{"compound": "monoclinic (P21/c) ZrO2 with N on 3.12% of the anion sites and compensating vacancies on 1.56% of the O sites", "system": "clamped to the polar phase's (001) plane at +2% biaxial strain, in its own lowest orientation, Zr32O61N2 cell", "method": "r2SCAN+rVV10", "mean Born charge of zirconium [e]": 5.27, "mean Born charge of nitrogen [e]": -3.24, "mean Born charge of oxygen [e]": -2.66}